[DFT-LDA] AgBC4N4 in No. 215, +1.6% uniaxial strain along [001] (remark: doubtful): hole effective mass mh* harmonically averaged over directions = 5.411 m₀
[GAM] Pt5PbP in No. 123: volume = 16.6 Å3/atom
[rVV10] C8H8O2Te2 in P-1, at 6 GPa: volume = 9.3 Å3/atom
[DFT-LDA] C12H12N2Te2 in No. 2, at 4 GPa: electron band mass = 0.69 m₀
[optPBE-vdW] C15 LaNi2: calculated electronic band gap = 0.00 eV [observed: LaNi2 (phase not stated): band gap = 0 eV (a metal, no gap)]
[LDA+U] Zr4TiS5 in No. 12: DOS near EF (about ±0.2 eV) = 0.515 states/eV per atom
[DFT (PBEsol)] Pd2Mn in No. 62 (remark: not the ground state): volume = 14.4 Å3/atom
[GFN1-xTB (tight binding)] InAl6P7 in R3m, +2% uniaxial strain along [11-20]: strain energy = 2.447 meV per atom, uniaxial stress (+ tensile, − compressive) = 1.747 GPa
[PET-MAD-S 1.6 (machine-learned potential)] U2Zr in No. 191: bulk modulus B0 = 98 GPa
[r²SCAN+D3(BJ)] C8H8OS2 in No. 2, +1.5% biaxial strain in the (001) plane, other dimensions held: electron band mass = 4.97 m₀
[PET-MAD-S 1.6 (machine-learned potential)] Zr2Ti3Ge4 in No. 14, at 4 GPa: volume = 16.6 Å3/atom
[MACE-MPA-0 (machine-learned potential)] Sr2CuInO3S in No. 129 (remark: without LO-TO splitting): highest optical phonon frequency at Γ = 606 cm-1
[r2SCAN meta-GGA] VWMoMn in No. 131: volume = 13.9 Å3/atom
[optB88-vdW] Au2GaSn2 in No. 36, +2.4% uniaxial strain along [010]: DOS near EF (about ±0.2 eV) = 0.263 states/eV per atom
[HSE06 hybrid DFT] Sn2ZrS4Te2 in No. 164, -2.25% uniaxial strain along [11-20]: calculated electronic band gap = 0.00 eV
[LAK] Al2GaSb2As in I4mm: DOS near EF (about ±0.2 eV) = 0.477 states/eV per atom